CdCu2O4Pb (P4mm) was studied in r2SCAN+rVV10, where its calculated Eg equals 0.00 eV.
GaN2Sc (Fd-3m) was studied in PBEsol, where its calculated Eg equals 1.31 eV.